Computed values

Calculations on the Zr-Co-Ir compound Zr2Co3Ir [R-3m, #166] with DFT-r2SCAN yield an energy of formation of -0.4 eV per atom.

With DFT-r2SCAN, we obtain for the yttrium cobalt silicide YCoSi [Pnma, #62] a bulk modulus of 98 GPa.

Calculations on GaAlF6 [R-3] with DFT-r2SCAN yield a bulk modulus of 45 GPa.

With DFT-r2SCAN, we obtain for the calcium hafnium oxide CaHfO3 [R3c, #161] a shear modulus of 86 GPa and a Young's modulus of 221 GPa.

Calculations on the (110) facet of Ca3N6Si2Sr2 [C2/c, #15] with DFT-r2SCAN yield a surface energy of 1.1 J/m².

Calculations on the K-In compound KIn4 [I4/mmm, #139] with DFT-r2SCAN yield a net moment of 0.0 μB per atom.

With RPA, on RPBE's structures, we obtain for the (111) facet of Ru-Zr-Ga compound Ru2ZrGa [P4/mmm, #123] (sites: 2) an adsorption energy of CO in the RPA of -1.85 eV.

With DFT-r2SCAN, we obtain for the (001) surface of Ta4Re3Pd [P4/mmm] a work function of 4.1 eV.